vdW-DF3-opt1 gives Sr3Mg2Al4 (010) (No. 12) (7.2-Å-thick slab) a density of states within about 0.2 eV of the Fermi energy of 0.669 states/eV per atom.

r²SCAN predicts that Cs4BeP2 (11-20) (No. 166) (12.0-Å-thick slab) has a surface energy of 0.26 J/m2.

HSE06 gives TiNiCuAl (110) (No. 216) (10.4-Å-thick slab) a work function of 4.27 eV.

PBEsol gives Cu-site Fe (site 1 of 3) in La2AuCu4Sn3 (No. 21) (1 out of 12) a density of states within about 0.4 eV of the Fermi energy of 0.517 states/eV per atom, a spin polarisation near the Fermi level of -7.82 %, a total magnetization of the cell of 2.345 μB and a maximum site-projected spin moment of 2.263 μB.